Crystal; Symmetry; Case; Method; Remark; Result; experimental value
ZrTiS₄; P-4m2; -; DFT (r2SCAN); -; calculated band-gap energy 0.5 eV; -
LiNiP; P4/nmm; -; DFT-PBE; -; density of states within about 0.2 eV of the Fermi energy 0.697 states/eV per atom; -
Hf₃Sb₂S₃; P-62m; -; MACE-MPA-0 (machine-learned potential); -; "Hill shear modulus 35.54 GPa; Young's modulus E in the Hill approximation 91.70 GPa; elastic modulus C11 141.9 GPa; elastic modulus C12 62.43 GPa; elastic modulus C13 40.34 GPa; elastic modulus C33 101.1 GPa"; -
monoclinic Cr₃S₄; -; -; DFT-PBE; not the ground state; formation enthalpy -0.7 eV/atom; formation enthalpy -599.2 kJ/mol (brezinaite, 298.15 K)
Ba₂Mg₂MnF₁₀; C2/m; -; DFT (r2SCAN); -; net magnetization 0.0 μ_B/atom; -
CsInTe₃; P2₁/c; -; DFT-PBEsol; -; atomic volume 41 Å³ per atom; -
SbB₂N₃; Cmc2₁; -; DFT-PBEsol; -; formation enthalpy -0.5 eV/atom; -
Sc₂ZnSn; P4/mmm; in the Sc₂ZnPb lattice; SevenNet-l3i5 (machine-learned potential); -; lowest optical phonon frequency at Γ (imaginary shown as negative) 69.32 cm-1; -